Simulation summary

crystal, symmetry, functional, bulk modulus K [GPa]
Bi2GeN, P6_3/mmc, MACE-MPA-0 (machine-learned potential), 79
Nb5As, Cmmm, PET-OMat-S (machine-learned potential), 165
Sc2InS, R-3m, MACE-MPA-0 (machine-learned potential), 76
Al4N3P, R3m, GGA-PBEsol, 146
LiScBi2O6, R3, SevenNet-0 (machine-learned potential), 58
SrMn2F6, P-31m, GGA-PBEsol, 67
CoPdNi4, C2/m, PET-OMat-S (machine-learned potential), 189
LaRuVSi2, I-4m2, GGA-PBEsol, 132
MoIrCo, P2_1/m, MACE-MPA-0 (machine-learned potential), 278
Hf4TaN4, I4/m, r²SCAN, 263
AgBi2F8, C2/m, PET-MAD-S 1.6 (machine-learned potential), 51
RuPd3Co2, P3m1, PET-OMat-S (machine-learned potential), 191
MgMn2Al5, I4/mmm, SevenNet-0 (machine-learned potential), 83
Co13Fe3, Amm2, MACE-MPA-0 (machine-learned potential), 163
HfVCSi, R3m, SevenNet-l3i5 (machine-learned potential), 199
Sc6ZrSnO2, Cm, r²SCAN, 89